DFT results

compound	symmetry	theory	static k value
AsCuO6Sb	C2/c, No. 15	r2SCAN and HSE06	10.7
O4WZr	I4_1/amd, No. 141	r2SCAN+U and HSE06	22.8
delafossite AgCrO2	R-3m, No. 166	r2SCAN+U and HSE06	9.3
CdClS2Sb	Pnma, No. 62	r²SCAN	31.6
C6H12MgO14P2	P-1, No. 2	r2SCAN and r2SCAN+rVV10	4.2
Cs2B12H12	Fm-3	r²SCAN	3.8
AgNiF5	C2/c	r2SCAN+U and HSE06	6.0
Ca2La3O14Sb3	R-3m, No. 166	r²SCAN	16.5